DFT results

formula & symmetry & case & method & remark & result \\
\hline
CaP2O6 & Cc & O vacancy, site 4a at 0.16 0.22 0.65 & r2SCAN with HSE06 band edges & further charges may be stable & charge-state transition level (0/2+) referenced to the VBM 2.88 eV; charge-state transition level (0/2+) under the CBM 4.81 eV \\
CsPbBiS₃ (cesium lead bismuth sulfide) & P2₁/m & - & r2SCAN+rVV10 & - & E_f -0.85 eV/atom \\